DFT results

When a C atom (bonded to H, O and 2 C) of intact adsorbed iPrOH on dehydrated amorphous SiO2 with strained, exposed Si sites and 1.4 free OH/nm² (surface coverage 0.69 nm⁻²) is calculated with r²SCAN ΔSCF on r²SCAN+rVV10 geometries (remark: its lab check passed, but had no case like this; one small patch, and a learned potential made the glass; the surface is metastable, as it has a lower form; at best metastable, as a reacted form is lower), the core-level C 1s binding energy (from the vacuum level of the adsorbate-free surface, calibrated to one measured line) is 293.63 eV.